{"formula": "amorphous InGaO_x (In/Ga = 2/1)", "case": "In atom (bonded to 6 O; 3.99 Å from the defect) at an O vacancy (charge 0; the missing O was bonded to 3 In and 1 Ga; nearest metals In at 2.0 Å, In at 2.1 Å, In at 2.1 Å, Ga at 2.3 Å and Ga at 4.0 Å)", "xc": "LAK on r2SCAN geometries", "remark": "such values missed their lab check, which had only other elements; a learned potential made the glass; it may ionize in a larger cell", "¹¹⁵In quadrupole coupling C_Q (eQV_zz/h) [MHz]": 200}
{"formula": "rutile GeO2", "case": "Pd_i", "xc": "r2SCAN with HSE06 band edges", "remark": "a lower state may be missing; less sure for a partly filled d or f shell; an unsure finite-size correction; the host's gap may be too narrow", "(3+/4+) charge transition level above the VBM [eV]": 0.65, "(3+/4+) charge transition level below the CBM [eV]": 3.11, "(2+/3+) charge transition level above the VBM [eV]": 1.72, "(2+/3+) charge transition level below the CBM [eV]": 2.03}
{"formula": "In-Ga-Zn oxide (amorphous, 2:1:3 metal atomic ratio)", "case": "O atom (bonded to 3 In and 1 Zn; 3.86 Å from the defect) at an O vacancy (charge 0; the missing O was bonded to 2 In and 2 Zn; nearest metals In at 1.3 Å, Zn at 2.1 Å, In at 2.4 Å, Zn at 3.1 Å and Zn at 3.1 Å)", "xc": "LAK on r2SCAN geometries", "remark": "such values missed their lab check; a learned potential made the glass", "¹⁷O QCC (C_Q) [MHz]": 3.27}
{"formula": "one Si atom on free-standing monolayer h-BN with a 21.8° tilt boundary of pentagons and heptagons, with B-B bonds", "case": "the relaxed defect's two sides differ, and one is called the upper", "xc": "transition-state theory on RPBE-D3(0) on r2SCAN+rVV10 geometries", "remark": "not checked against measurements; bonds of the sheet break open; the atom probably desorbs more easily than it passes; rough, by a factor of ten or more; no tunnelling", "log₁₀ of the TST rate in s⁻¹ for crossing the sheet, starting where a guest arriving from above lands, 25 °C": -23.1, "log₁₀ of the TST rate in s⁻¹ for crossing the sheet, starting where a guest arriving from above lands, 400 °C": -3.4}
{"formula": "the reaction CH2C(O)O* + O* → CHC(O)O* + OH* on Pt(111)", "xc": "r2SCAN+rVV10//rev-vdW-DF2", "remark": "not checked against measurements", "Δ_rE for separately adsorbed species [eV]": 0.16}
{"formula": "GaAs(110) (clean surface)", "case": "N atom (bonded to H and 2 Si, and to Ga of the surface) of intact adsorbed SiMe3(NHSiMe3), adsorption density 0.74 nm⁻²", "xc": "PBEsol ΔSCF on r2SCAN+rVV10 geometries", "remark": "its lab check passed, but had no case like this", "E_B(N 1s) (adsorbate-free surface E_vac = 0, calibrated to one experimental line) [eV]": 403.67}
{"formula": "reaction chd* → cyclo[CH2CHCHCHCHCH]* + H* on Mo(110) precovered with 2.3 acac per nm²", "case": "1.75 nm² cell, acac: acetylacetonate, chd: 1,3-cyclohexadiene", "xc": "harmonic transition-state theory on r2SCAN+rVV10//rev-vdW-DF2", "remark": "the same calculation in rev-vdW-DF2 missed its lab check on clean surfaces' barriers; the layer has a lower arrangement that the search missed; any barrier to entering the layer is left out; may be too fast, as any rise to the separated fragments isn't counted", "common logarithm of the reaction probability per surface collision from the gas phase at 300 °C, layer blocking not included": 0.0}
{"formula": "4H-SiC", "case": "O_i-S_C, 4H polytype, charge +1, spin 1/2, on the quasi-cubic site of C, about C1 symmetry, nucleus: Si with 4 C at 1.81 to 1.89 Å, 1.81 Å from the atom with the most spin", "xc": "hybrid DFT (HSE06)", "remark": "this charge is never the stable one; the isotropic part lacks core polarization", "isotropic HFCC of ²⁹Si [MHz]": 30.2, "²⁹Si anisotropic HFCC A_aniso (A∥ = A_iso + 2A_aniso) [MHz]": -1.19}
{"formula": "wurtzite ZnO", "sg": "P63mc", "case": "S on O's site next to a vacancy of O, net spin 1 μB at charge +1 and 0 μB at charge 0", "xc": "DD-r2SCAN", "remark": "one charge is never the lowest (negative U); such values missed their lab check", "vertical emission energy for recombination of a conduction band electron with the defect in charge state +1 [eV]": 0.29, "vertical photoionisation energy for electron release from charge state 0 [eV]": 2.50, "photon energy of vertical emission on hole capture at charge 0, if radiative [eV]": 0.85, "E_abs for hole photoemission to the valence band from q = +1 (vertical) [eV]": 3.06}
{"formula": "AlCl2F adsorbed on Al-terminated NiAl(100)", "xc": "detailed balance with unit sticking on optB88-vdW//rev-vdW-DF2", "remark": "the same calculation in rev-vdW-DF2 missed its lab check on binding energies", "desorption rate constant at 200 °C, log10(k/s⁻¹)": -12.3, "desorption rate constant at 300 °C, log10(k/s⁻¹)": -7.3, "desorption rate constant at 400 °C, log10(k/s⁻¹)": -3.7}
{"formula": "amorphous SiO2 with 4.1 OH per nm²", "case": "band of the antisymmetric C-H stretch of CH3 bonded to C (2 modes per cell) at the reacting site after the step O-H* + O-Si(nPr)Cl2* → (O)2Si(nPr)Cl* + HCl (earlier: Si(nPr)Cl3 binds at O-H and loses Cl as HCl), 1.5 nm² cell", "xc": "r2SCAN+rVV10", "remark": "one small patch, and a learned potential made the glass; the product may have lower forms", "average bond length for the stretching mode [Å]": 1.093, "Cartesian interatomic force constant along the bond [eV/Å²]": 29.8}
{"formula": "amorphous Ga-Zn oxide (Ga:Zn = 1:2)", "case": "O atom (bonded to 1 Ga and 2 Zn at 1.87 to 1.92 Å), defect-free, quenched sample 5", "xc": "HSE06 on r2SCAN geometries", "remark": "such values missed their lab check; a learned potential made the glass", "¹⁷O QCC (C_Q) [MHz]": 4.85}
{"formula": "uncovered (111) face of iridium", "case": "band of the bend of CH bonded to two C and Ru (mixed with the C-C stretch of CH bonded to two C and Ru; the highest in wavenumber of 5 such; one mode per cell) at the reacting site after the step Ru(EtCp)2 → C14H17Ru* + H* (Ru(EtCp)2 dissociates at a C-H bond of an ethyl's CH3), cell covering 1.0 square nanometres", "xc": "DFT (PBEsol)", "remark": "not checked against measurements; the product may have lower forms", "integrated IR absorption intensity per cell, polarised along the surface normal [km/mol]": 0.7}
{"formula": "adsorbate-free (111) surface of CoSi2 with Si/Co/Si as its top three atomic layers", "case": "Cl atom (bonded to Ta; Cl-Ta 2.36 Å) of intact adsorbed TaCl5, adsorption density 0.91 nm⁻²", "xc": "RPBE ΔSCF on r2SCAN+rVV10 geometries", "remark": "not checked against measurements; at best metastable, as a reacted form is lower; a charge-transfer final state, so the main line may lie higher", "ΔE_B(Cl 2p3/2) + Φ(adsorbate-free surface), relative to the average over 5 Cl bonded to Ta in gaseous TaCl5 [eV]": -2.99}
{"formula": "C2H5/θ-CuAl2(101) (Al/Cu-terminated)", "case": "1.41 nm² of surface per periodic cell", "xc": "rev-vdW-DF2", "work function for an areal density of 0.7 adsorbates per nm² [eV]": 4.48, "q_Bader per adsorbate (average, 0.7 nm⁻²) [e]": -0.66, "work function for an areal density of 2.1 adsorbates per nm² [eV]": 4.22, "q_Bader per adsorbate (average, 2.1 nm⁻²) [e]": -0.67, "work function for an areal density of 3.6 adsorbates per nm² [eV]": 4.08, "q_Bader per adsorbate (average, 3.6 nm⁻²) [e]": -0.67}
{"formula": "Sc-doped polar orthorhombic HfO2 (Pca2₁) with Sc on 12.5% of cation sites and charge-compensating vacancies on 3.12% of O sites", "case": "(001) film, 0% biaxial strain, one Hf28Sc4O62 SQS", "xc": "DFT (LDA)", "remark": "not checked against measurements", "cell length a [Å]": 5.154, "cell length b [Å]": 4.986, "lattice parameter c [Å]": 5.008}
{"formula": "clean silicon (111)-2×2 with adatoms", "case": "band of the antisymmetric Si-Cl stretch of Cl bonded to Si (one mode per cell) at the reacting site after the step SiH2Cl2(g) → SiHCl2* + H* (at an adatom and the nearest rest atom (bare Si and bare Si)), cell covering 1.5 square nanometres", "xc": "DFT (PBEsol)", "remark": "the product may have lower forms", "harmonic normal-mode frequency [cm⁻¹]": 554}
{"formula": "2H-MoS2 (P63/mmc) with Te on 2.08% of the S sites (7.7×10²⁰ cm⁻³)", "case": "bulk layered crystal, periodic array of neutral dopants, at the undoped r2SCAN+rVV10 lattice, no spin-orbit coupling", "xc": "r2SCAN on r2SCAN+rVV10 geometries", "remark": "the same calculation in HSE06 missed its lab check", "calculated E_g(doped) − E_g(undoped), taken between host-like band edges [eV]": -0.034}
{"formula": "the reaction HfCp2Cl2* + SiCl3* → HfCp2Cl* + SiCl4* on Si-terminated HfSi(210) (axes b < c < a)", "xc": "harmonic transition-state theory on rev-vdW-DF2", "remark": "this method missed its lab check on barriers; only an estimate, as no saddle converged; further bonds break past the saddle", "log10 of the forward rate constant in s⁻¹ at 200 °C, per site at unit coverages": -10.4, "log10 of the forward rate constant in s⁻¹ at 300 °C, per site at unit coverages": -6.2, "log10 of the forward rate constant in s⁻¹ at 400 °C, per site at unit coverages": -3.3}
{"formula": "ordered Hf0.5Zr0.5O2", "sg": "Pc", "case": "Sr_Hf-Sc_Hf, polar orthorhombic phase, Hf and Zr in alternate (001) planes, charge 0, spin 1/2, about C1 symmetry, nucleus: Zr with 7 O at 2.02 to 2.32 Å, 2.12 Å from the atom with the most spin", "xc": "hybrid DFT (HSE06)", "remark": "a lower, rearranged state exists; the isotropic part is numerically unsure by about 3 MHz; the isotropic part lacks core polarization", "A(⁹¹Zr) principal value (smallest in magnitude) [MHz]": 13.3, "⁹¹Zr hyperfine interaction tensor eigenvalue of second-largest magnitude [MHz]": 15.0, "⁹¹Zr hyperfine interaction tensor eigenvalue of greatest magnitude [MHz]": 16.8}
{"formula": "an O vacancy holding one H in amorphous In-Ga-Zn oxide (In:Ga:Zn = 1:1:4)", "case": "mean over sites", "xc": "HISS + transition-state theory with r2SCAN prefactors", "remark": "a learned potential made the glass; not checked against measurements", "log10 hopping rate [s⁻¹], metal-bound H to OH, lowest-E_a hop, charge state +1, 250 °C": -1.4, "log10 hopping rate [s⁻¹], metal-bound H to OH, lowest-E_a hop, charge state +1, 400 °C": 1.9}
{"formula": "abstraction reaction CH3 + Al(N(CH3)2)3 → Al(CH3NCH2)(N(CH3)2)2 + CH4 (gas phase)", "xc": "r2SCAN-D4//ωB97X-D3(BJ)", "remark": "the same calculation in ωB97M-V missed its lab check on activation energies", "Δ‡H at 298 K (doublet PES, referenced to separated reactants) [kJ mol⁻¹]": 16.5}
{"formula": "hydroxylated α-Al2O3(0001) surface with 15.3 bridging OH groups per nm²", "case": "O atom (in C4H10AlO3; bonded to H, O and Al; donating an H bond to O) of the adsorbed product of the step O-AlEt2* + O3 → O-AlEt(CH2CH2-OOOH)* (earlier: AlEt3 monomer binds at O-H and loses Et as C2H6), adsorption density 0.73 nm⁻²", "xc": "HSE06 ΔSCF on r2SCAN+rVV10 geometries", "remark": "not checked against measurements; the product may have lower forms; less sure, as electrons probably drifted into a level that the hole pulls down", "ΔBE(O 1s) vs. O bonded to O in O3(g) [eV]": -3.88}
{"formula": "amorphous In-Zn oxide (In:Zn = 5:1)", "case": "O vacancy holding two H (charge +2)", "xc": "DFT (r2SCAN)", "remark": "not checked against measurements; a learned potential made the glass; with the core hole its sign may differ; some sites include a lasting rearrangement of the glass", "O 1s initial-state core-level shift, 1σ across 7 sites, per-site mean over non-hydroxyl O within 4 Å of the defect, relative to the same atoms without the defect [eV]": 0.05}